DFT results

## Zn2SiO4 in the amorphous state, reaction Si-O + NH3 → Si-NH2 + H-O of one molecule with one Si-O bond, at one 1.63 Å bond picked as typical, with the attacked Si bonded to 4 O, and the leaving O to 1 Si and 2 Zn at angles of 124° and 129° to the bond, with the molecule beside it, before it reacts
r²SCAN+rVV10 results
remark: a learned potential made the glass; other bonds change too
distance of the departing oxygen atom from the attacked silicon atom: 1.66 Å
d(Si–N) between the attacked atom and the N from the molecule: 2.94 Å
separation between the incoming molecule's N and the transferred H: 1.02 Å
leaving O–transferred H separation: 1.82 Å

## Si28B6P4O75 model of BPSG with three B and two P for every 14 Si, reaction Si-O + HBr → Si-Br + H-O of one molecule with one Si-O bond, at one 1.62 Å bond picked for a low transition state, with the attacked Si bonded to 4 O, and the leaving O to 1 B and 1 Si at an angle of 123° to the bond, with the molecule beside it, before it reacts
r²SCAN+rVV10 results
remark: the glass is a bond-switching model
distance of the departing oxygen atom from the attacked silicon atom: 1.63 Å
d(Si–Br) between the attacked atom and the Br from the molecule: 3.58 Å
separation between the incoming molecule's Br and the transferred H: 1.43 Å
leaving O–transferred H separation: 2.06 Å

## amorphous Hf2Si2O5N2, reaction Si-O + HBr → Si-Br + H-O of one molecule with one Si-O bond, at one 1.67 Å bond picked as typical, with the attacked Si bonded to 2 O and 2 N, and the leaving O to 2 Si at an angle of 129° to the bond, with the molecule beside it, before it reacts
r²SCAN+rVV10 results
remark: a learned potential made the glass; other bonds change too
distance of the departing oxygen atom from the attacked silicon atom: 1.74 Å
d(Si–Br) between the attacked atom and the Br from the molecule: 3.10 Å
separation between the incoming molecule's Br and the transferred H: 1.44 Å
leaving O–transferred H separation: 1.98 Å

## borosilicate glass with a 4:15 molar ratio of boron to silicon (model composition Si30B8O72), reaction Si-O + NH3 → Si-NH2 + H-O of one molecule with one Si-O bond, at one 1.61 Å bond picked as typical, with the attacked Si bonded to 4 O, and the leaving O to 2 Si at an angle of 148° to the bond, with the molecule beside it, before it reacts
r²SCAN+rVV10 results
remark: the glass is a bond-switching model
distance of the departing oxygen atom from the attacked silicon atom: 1.61 Å
d(Si–N) between the attacked atom and the N from the molecule: 5.21 Å
separation between the incoming molecule's N and the transferred H: 1.02 Å
leaving O–transferred H separation: 4.46 Å